Q: What does r2SCAN give for the (001) surface of Hf2IrN2 [I4/mmm]?
A: The surface energy is 1.62 J/m2.